DFT results

Formula & Symmetry & Case & Functional & Remark & Result & measured \\
\hline
tetragonal Hf2ZrTa4Nb8 & I4/m, #87 & - & r2SCAN meta-GGA & - & mean atomic volume 18.8 Å³/atom & - \\
rhombohedral Ba2Pb2Ti3GeO12 & R3m, #160 & - & r2SCANh & - & mean atomic volume 12.3 Å³/atom & - \\
rhombohedral ZnAs2Cl2 & R-3m, #166 & - & HSE06 with spin-orbit coupling where it matters, over all directions & - & average electron effective mass 0.35 mₑ & - \\
orthorhombic ordered Mg0.4Cd0.2Zn0.4Se & Imm2, #44 & - & r2SCAN+rVV10 & - & lattice thermal conductivity along the most conductive direction at 300 K (BTE, r2SCAN) 7.97 W m-1 K-1 & - \\
LaDyTi2O5S2 & C2/m & - & r2SCAN meta-GGA & 4f moments left out & magnetization M 0.00 μB per atom & - \\
tetragonal lutetium stannate & P41212, #92 & - & a calculation of effective masses (r2SCAN on HSE06's structure, without spin-orbit coupling) & - & energy separation between the CBM and the opposite-spin conduction band edge 0.00 eV; interband spacing to the next-higher band at the electron band edge 1.76 eV; minimum splitting between the top two valence bands near the VBM 0.00 eV; minimum eigenvalue of the hole effective-mass tensor 6.30 mₑ; hole effective mass in the heaviest direction 17.65 mₑ; energy separation between the VBM and the opposite-spin valence band edge 0.00 eV & - \\
rock-salt lanthanum monoxide & Fm-3m, #225 & - & r2SCAN meta-GGA & - & theoretical E_gap 0.00 eV & band gap = 0 eV (NaCl type, metallic, no gap) \\
antifluorite lithium sulphide & - & - & r2SCAN meta-GGA & - & enthalpy of formation -1.51 eV per atom & formation enthalpy = -446 kJ/mol, or -1.54 eV/atom (298 K) \\
orthorhombic phosphorus(V) oxide & Pnma, #62 & - & r2SCAN meta-GGA & - & magnetization M 0.00 μB per atom & - \\
CuZnAuSiTe4 & I-4 & temperature: 600, bands: hse06, carriers: holes, doping: 19 & perturbation theory (r2SCAN) & - & optical dielectric constant (AMSET input) 12.3 & - \\
rhombohedral ordered Sn0.5Si0.5As & R3m, #160 & - & r2SCAN+rVV10 & - & mean atomic volume 25.9 Å³/atom & - \\
monoclinic cadmium metasilicate & C2/c, #15 & - & r2SCAN meta-GGA & - & rigidity modulus 38 GPa; modulus of elasticity 100 GPa & - \\
orthorhombic MgSb2S4 & Pnma, #62 & - & r2SCAN+rVV10 & - & mean atomic volume 22.7 Å³/atom & - \\
orthorhombic Ti6SiC4 & Cmcm, #63 & (1 3 0) surface plane & r2SCAN meta-GGA & - & vacuum work function 4.10 eV & - \\
hexagonal Be2SiC2 & P63mc, #186 & - & r2SCAN meta-GGA & - & magnetization M 0.00 μB per atom & - \\
trigonal Nb2In11S4 & P-3m1, #164 & spin-orbit: if heavy & r2SCAN meta-GGA & - & minimum over directions of the phonon-limited resistivity ρ at 300 K (r2SCAN, with SOC correction if any) 27.80 μΩ·cm; ratio of worst-direction to best-direction resistivity in r2SCAN, after any SOC correction 15.29; ρ_ph(77 K) from Ziman's formula (r2SCAN, with any SOC correction) 8.90 μΩ·cm; relative increase in electron-phonon resistivity with temperature at 300 K in r²SCAN (spin-orbit correction included, if any) 0.345 % per K; τ_Drude (300 K, r2SCAN, SOC-corrected where applicable) 4.3 fs; ħω_p (r2SCAN, incl. any SOC correction) 5.32 eV & - \\